| Compound | Space group | Case | Functional | Remark | Result |
|---|---|---|---|---|---|
| Pt5NiCu4 | P4/mmm | - | MACE-MPA-0 (machine-learned potential) | - | formation energy from the elements -0.13 eV/atom |
| Co3NiSi2 | Pmn21 | neutral Si-site vacancy (V_{Si}) (next to 8 Co and 2 Ni), 24-atom cell, μi = μi(pure element) | PET-OMat-S (machine-learned potential) | - | E_form 3.12 eV |
| Ba2WO5 | Pnma | Ti replacing W (Ti_{W}), substituted fraction x = 1/4 | M05-2X | - | calculated energy gap between occupied and unoccupied states 5.237 eV; total spin magnetic moment of the cell 2 Bohr magnetons; highest spin moment of any atom 0.640 Bohr magnetons |
| CdSbO2Cl | P21/m | - | MACE-MPA-0 (machine-learned potential) | without LO-TO splitting | ω_max(Γ) 594 cm⁻¹ |
| Hf2Mo3Si4 | P21/c | (010)-oriented surface, d_slab = 10.0 Å | r2SCAN+SOC | - | electron work function 3.79 eV |
| Y2Ir3Si5 | C2/c | Pb replacing Si (Pb_{Si}) (site 1 of 3), substituted fraction x = 1/20 | DFT-r2SCAN | - | unit-cell parameter a 12.99 angstrom; lattice parameter b 9.925 angstrom; cell parameter along the c axis 5.836 angstrom; average nearest-neighbor distance at the 4-coordinate dopant site 2.645 angstrom; ΔV_atom/V_atom 1.862 % |
| Ti6O | C2/m | P replacing O (P_{O}), substituted fraction x = 1/4 | DFT-PBEsol | - | ΔE_sub 4.91 eV |
| Y5P4Sb | R-3m | (11-20) surface, 8.0 Å film | DFT-HSE06 | - | valence band maximum below the vacuum level 3.91 eV |
| Ti3Ta2Nb2Ru7 | Pm | neutral Ti-site vacancy (V_{Ti}) (site 3 of 3), 28-atom cell, μi = μi(pure element) | DFT-PBEsol | - | E_form 3.20 eV |
| MoAl5 | C2/c | Pb replacing Mo (Pb_{Mo}), substituted fraction x = 1/6 | DFT-HSE06 | - | electronic density of states near the Fermi level (within about 0.4 eV) 0.301 states/eV per atom |
| Ti4NbRu5 | P4/mmm | - | MACE-MPA-0 (machine-learned potential) | - | wavenumber of the lowest-lying optical phonon at the Brillouin zone centre (negative if imaginary) 54.78 cm⁻¹ |
| HfCoAl | P-62m | - | DFT (LDA) | doubtful: it includes the strain energy of another functional's geometry | formation energy from the elements -0.62 eV/atom |
| YScTl2Te4 | P2/m | neutral Y vacancy, 32-atom cell, from the pure elements | PET-OMat-S (machine-learned potential) | - | E_form 5.17 eV |
| Ta3W2Fe | P4/mmm | Al replacing Fe (Al_{Fe}), substituted fraction x = 1/4 | N12 | - | electronic density of states near the Fermi level (within about 0.4 eV) 0.710 states/eV per atom; spin polarisation in the vicinity of the Fermi level 13.27 %; total spin magnetic moment of the cell 1.873 Bohr magnetons; highest spin moment of any atom 1.067 Bohr magnetons |
| Hf3RhPd2Al3 | P-62m | (10-10)-oriented surface, d_slab = 6.2 Å | DFT-r2SCAN | - | calculated bandgap 0.00 eV |
| ordered InSbSe1.5Te1.5 | P1 | 2D sheet, number of layers: 1 | PBEsol+D3(BJ) | - | electronic density of states near the Fermi level (within about 0.2 eV) 0.352 states/eV per atom |